Q: What does HSE06 give for a Cd atom occupying a Mg lattice site in AlRh2Mg in P4/mmm (1 out of 8)?
A: The D(E) averaged from about 0.4 eV below to about 0.4 eV above EF is 0.240 states/eV per atom.

Q: What does HSEsol give for a Sc atom occupying a Zr lattice site in GaRhZr in P-62m (5.56% Sc substitution) (remark: doubtful: the cells may differ in a second way, such as a distortion that only some of them made, so their differences needn't come from the stated change)?
A: The D(E) averaged from about 0.4 eV below to about 0.4 eV above EF is 0.408 states/eV per atom.

Task: estimate the r2SCAN result for a neutral missing C atom (next to 6 Ti) in MoTi3C4 in R-3m (supercell of 32 atoms).
Answer: D(E) averaged from about 0.4 eV below to about 0.4 eV above EF 0.310 states/eV per atom

Task: estimate the r2SCAN+D3(BJ)-ATM+SOC result for Ga3CuLa in Fmm2.
Answer: D(E) averaged from about 0.4 eV below to about 0.4 eV above EF 0.303 states/eV per atom

Task: estimate the vdW-DF2 result for Pb4Si4Ge3C5 in Imm2.
Answer: D(E) averaged from about 0.4 eV below to about 0.4 eV above EF 0.304 states/eV per atom

Task: estimate the MN15-L result for a neutral Zn antisite on the Ti site (11-fold site) in ZnTi6Te2 in P-62m (supercell of 27 atoms).
Answer: D(E) averaged from about 0.4 eV below to about 0.4 eV above EF 0.694 states/eV per atom

Q: What does r2SCAN give for a Rh atom occupying a Nb lattice site in C15 Co2Nb (1 out of 8) (remark: doubtful: the cells may be in different spin or electronic states, so their differences needn't come from the stated change)?
A: The D(E) averaged from about 0.4 eV below to about 0.4 eV above EF is 1.087 states/eV per atom and the total spin magnetic moment of the cell is 27.84 Bohr magnetons.

Task: estimate the r2SCAN result for HfPt7 in C2/m.
Answer: D(E) averaged from about 0.4 eV below to about 0.4 eV above EF 0.765 states/eV per atom

Task: estimate the HSE12 result for an I atom occupying a Te lattice site in La2PTe in R-3m (1 out of 7).
Answer: D(E) averaged from about 0.4 eV below to about 0.4 eV above EF 0.327 states/eV per atom

Task: estimate the r2SCAN result for a Ga atom occupying an In lattice site in fluorite-type In2Pt (2.5% Ga substitution).
Answer: D(E) averaged from about 0.4 eV below to about 0.4 eV above EF 0.375 states/eV per atom

Q: What does PBEsol give for AlCu5Ni6 in Immm?
A: The D(E) averaged from about 0.4 eV below to about 0.4 eV above EF is 1.095 states/eV per atom.

Task: estimate the rVV10 result for PdMnP in P4/nmm.
Answer: D(E) averaged from about 0.4 eV below to about 0.4 eV above EF 0.535 states/eV per atom, spin polarisation of the electronic states near the Fermi level -40.59 % and maximum local spin moment 1.861 Bohr magnetons

Task: estimate the rMS-RPBEl result for a neutral O interstitial in SrAl in Cmcm (32-atom cell).
Answer: D(E) averaged from about 0.4 eV below to about 0.4 eV above EF 0.638 states/eV per atom

Task: estimate the HISS result for a Ru atom occupying an In lattice site in CuAl2-type In2Ag (25% Ru substitution).
Answer: D(E) averaged from about 0.4 eV below to about 0.4 eV above EF 0.371 states/eV per atom

Q: What does PBEsol give for ordered Fe3Ge0.5Si0.5 in P4/mmm?
A: The D(E) averaged from about 0.4 eV below to about 0.4 eV above EF is 0.945 states/eV per atom, the spin polarisation of the electronic states near the Fermi level is -50.40 % and the maximum local spin moment is 2.129 Bohr magnetons.

Task: estimate the LDA result for a Sb atom occupying a Sc lattice site in ZrScS in P4/nmm (1 out of 8).
Answer: D(E) averaged from about 0.4 eV below to about 0.4 eV above EF 0.729 states/eV per atom